| crystal | case | functional | remark | length of the shortest aluminum–aluminum bond [Å] | largest bonded Al–Al distance [Å] | aluminum–silicon bond distance to the adsorbate [Å] |
|---|---|---|---|---|---|---|
| clean (111) surface of aluminum | surface Al atom (bonded to 9 Al, and to Si of the adsorbate; 0.2 Å above the adsorbate-free surface's top heavy atom) beside the adsorbed product of the step SiH4 → SiH3* + H*, surface coverage 0.91 nm⁻² | r2SCAN+rVV10 | the product may have lower forms | 2.82 | 2.96 | 2.50 |